In2 Mg1 Se2 Te2 [P1] by DFT (LDA) -> electron effective mass m* 0.11 m_e
ordered In<sub>0.5</sub>Ga<sub>0.5</sub>P [P3m1], at 1 GPa by DFT-r2SCAN -> cell parameter a 3.982 Å, c 6.596 Å, ρ 4.519 g/cm3, mean distance to the closest neighbouring atom 2.403 Å, shortest Ga–neighbor distance in the first coordination shell 2.352 Å, longest center-to-vertex distance in the Ga coordination polyhedron 2.415 Å
ZrAgAl [P-6m2], +0.75% uniaxial strain along [0001] by DFT-PBEsol -> density of states within about 0.2 eV of the Fermi energy 0.693 states/eV per atom, avg. Fermi velocity v<sub>F</sub> 3.596 10⁵ m/s, E(ε) − E(0) 0.046 meV atom⁻¹, uniaxial normal stress (compression negative) 0.588 GPa
Au1 O4 P1 [I-4] by mBJ -> computed E<sub>g</sub> 2.57 eV
ordered ZnS<sub>0.8</sub>Te<sub>0.2</sub> [I-4m2] by PBEsol+D3 -> hole conductivity effective mass (directional harmonic mean) 0.443 m_e
Se4 Sn1 Sr3 [Cmmm] by DFT-PBEsol -> formation enthalpy -1.64 eV atom⁻¹
V2In [I4/mmm] by PET-OMat-S (machine-learned potential) -> min. optical phonon freq. at Γ (imag. as negative) 151.5 cm⁻¹
La1 Sc2 Si3 [P4/mmm] by DFT-HSE06 (remark: doubtful: the cell is unstable against strain in DFT) -> bulk modulus B 82 GPa
ordered Sn<sub>0.125</sub>Si<sub>0.875</sub> [P-4m2], +2.4% biaxial strain in the (001) plane by DFT-PBEsol (remark: doubtful: the gap is so narrow that the bands may be crossed or inverted) -> computed lowest direct band-gap energy E<sub>dir</sub> 0.214 eV
Ag1 Ga1 Se2 [P4<sub>2</sub>/m] by DFT-PBEsol -> C33 41.35 GPa, C44 0.69 GPa, Poisson's ratio ν<sub>H</sub> in the Hill approximation 0.320
Ag2 Au1 Sn1 [C2/m] by DFT-PBEsol -> volume per atom 18.2 Å³ per atom
Ag1 Ge1 S2 Se1 [C2/m], +1.5% biaxial strain in the (001) plane by HSE06+D3(BJ) -> computed E<sub>g</sub> 0.00 eV
CaNiLiGa [R3m], on the lattice of SrNiLiGa by rSCAN -> density of states within about 0.2 eV of the Fermi energy 0.633 states/eV per atom
Sr2ZnSe2F2 [P-4m2], on the lattice of Sr2ZnTe2F2 by evGW@r2SCAN -> computed E<sub>g</sub> 3.45 eV
NbRu4Zn2Ge [P4/mmm] by PET-OMat-S (machine-learned potential) -> formation enthalpy -0.19 eV atom⁻¹
Cs1 H1 O1 [Cmc2<sub>1</sub>], +1.5% biaxial strain in the (001) plane by DFT (LDA) (remark: without LO-TO splitting) -> highest optical phonon frequency at Γ 2893 cm⁻¹